First-principles data

| Crystal | Space group | Functional | Result |
|---|---|---|---|
| La4Sb2AsSe | P2/m, #10 | r2SCAN+rVV10 | states at the Fermi level 0.28 per eV per atom |
| UY2Cs2Te6 | C2/m, #12 | r2SCAN+rVV10 | nearest neighbours (U–Te) 3.07 Å; nearest neighbours (Y–Te) 3.09 Å; nearest neighbours (Cs–Te) 3.79 Å |
| Rb2CsSbCl6 | R3, #146 | r2SCAN+rVV10 | mean Bader charge (Cs) 0.87 e; mean Bader charge (Rb) 0.88 e; mean Bader charge (Sb) 1.72 e; mean Bader charge (Cl) -0.72 e |
| AuAg2Ba2 | C2/m, #12 | r²SCAN | calculated band gap with spin-orbit coupling 0.00 eV |
| CuFeAlO4 | P21 | r2SCAN+U | mean electron effective mass 6.90 m_e |
| NbHf2C3 | P-3m1, #164 | r²SCAN | states at the Fermi level 0.25 per eV per atom |
| Zn10MgCa | Pmmm, #47 | r²SCAN | mean Bader basin volume (Ca) 13.9 Å³; mean Bader basin volume (Mg) 7.7 Å³; mean Bader basin volume (Zn) 17.6 Å³ |
| SrPd8Ga4 | I4/mmm | r²SCAN | states at the Fermi level per eV per atom of its element (Sr 4d) 0.20; states at the Fermi level per eV per atom of its element (Pd 4d) 0.22; states at the Fermi level per eV per atom of its element (Ga 4s) 0.043; states at the Fermi level per eV per atom of its element (Ga 4p) 0.35 |